Simulation summary

Na2CaSiSe4 (I-42m); DFT (PBEsol); directional harmonic mean hole mass ⟨1/mh*⟩⁻¹ 0.685 m0; elastic constant C11 49.45 GPa; elastic constant C12 12.15 GPa; elastic constant C13 19.88 GPa; elastic constant C33 78.63 GPa
YInN2 (Pmn21, No. 31); DFT (PBEsol) (remark: doubtful); directional harmonic mean hole mass ⟨1/mh*⟩⁻¹ 1.192 m0
Ga3VO7 (R3m, No. 160); DFT (PBEsol); directional harmonic mean hole mass ⟨1/mh*⟩⁻¹ 2.022 m0; polycrystalline shear modulus in the Voigt-Reuss-Hill approximation 52.31 GPa; modulus of elasticity (Hill average) 139.8 GPa; elastic constant C11 196.4 GPa; elastic constant C12 98.09 GPa
InGaP2O8 (C2); BEEF-vdW (remark: doubtful); directional harmonic mean hole mass ⟨1/mh*⟩⁻¹ 4.140 m0
In3Al4As7 (R3m, No. 160); vdW-DF-C09; directional harmonic mean hole mass ⟨1/mh*⟩⁻¹ 0.147 m0
ThTeF2 (Pmmn, No. 59); r2SCAN meta-GGA (remark: doubtful); directional harmonic mean hole mass ⟨1/mh*⟩⁻¹ 0.463 m0
SrCa2O3 (P-3m1, No. 164); r2SCAN meta-GGA; directional harmonic mean hole mass ⟨1/mh*⟩⁻¹ 0.889 m0
CdHgZnSe3 (P3m1, No. 156); mBJ; directional harmonic mean hole mass ⟨1/mh*⟩⁻¹ 0.304 m0
KAl2F7 (Cmmm, No. 65); r2SCAN+D3(BJ)-ATM (remark: doubtful); directional harmonic mean hole mass ⟨1/mh*⟩⁻¹ 3.883 m0
RbBeBr2Cl (Cmc21); r2SCAN+D3(BJ) (remark: doubtful); directional harmonic mean hole mass ⟨1/mh*⟩⁻¹ 1.727 m0
BiSAt (P21/m, No. 11); r2SCAN+rVV10; directional harmonic mean hole mass ⟨1/mh*⟩⁻¹ 0.823 m0
ordered CoSbTe0.25Se0.75 (R3, No. 146); vdW-DF; directional harmonic mean hole mass ⟨1/mh*⟩⁻¹ 0.424 m0